DFT results

Compound	Symmetry	Functional	net magnetic moment μ [μ_B/atom]
B6Nb5	Cmmm	r²SCAN	0.00
Li2NiO8W2	P-1	r2SCAN+U	0.00
Li4WO5	I4	r²SCAN	0.00
Ge2MgNiO6	R3	r2SCAN+U	0.00